Simulation summary

Within HISS, a neutral vacant magnesium site (next to 12 Mg) in AlCuMg₁₄ in No. 187 (48-atom cell) is found to have a N(E) within ~0.4 eV of E_F of 0.286 states/eV per atom.
Cs₂GePbSb₂ in No. 8 was studied in HSE06, where its formation energy equals -0.3 eV/atom.